adsorbate-free (100) surface of Si<sub>0.5</sub>Ge<sub>0.5</sub> with p(2×2)-ordered tilted dimers, surface Si atom (bonded to 3 Ge, and to N of the adsorbate; 0.4 Å below the adsorbate-free surface's top heavy atom) beside reacted HfCp(NMe2)3 (split into C9H17HfN2 (on Ge) and C2H6N (on Si)), at a coverage of 0.82/nm²
functional: r²SCAN ΔSCF on r²SCAN+rVV10 geometries
remark: its lab check passed, but had no case like this; one random arrangement of the alloy; other products may be lower
Si 2p3/2 binding energy (referenced to the vacuum level of the adsorbate-free surface, calibrated to one measured line): 104.58 eV
silicon 2p3/2 core-electron binding energy shift (ΔCEBE) from the same level in the substrate: 0.37 eV
Si 2p3/2 initial-state shift vs. the substrate line: 0.16 eV
final-state term of ΔE<sub>B</sub>(Si 2p3/2) relative to the substrate peak: 0.21 eV

bare (0001) β-Si<sub>3</sub>N<sub>4</sub>, surface Si atom (bonded to 3 N, and to O of the adsorbate; 0.2 Å below the adsorbate-free surface's top heavy atom; one of 2 alike) beside intact adsorbed dicobalt hexacarbonyl tert-butylacetylene, at a coverage of 0.67/nm²
functional: PBEsol ΔSCF on r²SCAN+rVV10 geometries
remark: its lab check passed, but had no case like this; the surface is metastable, as it has a lower form; partly dissociated, with a bond stretched by over 18%; at best metastable, as a reacted form is lower; a bond of the surface opens
Si 2p3/2 binding energy (referenced to the vacuum level of the adsorbate-free surface, calibrated to one measured line): 106.54 eV
silicon 2p3/2 core-electron binding energy shift (ΔCEBE) from the same level in the substrate: -0.18 eV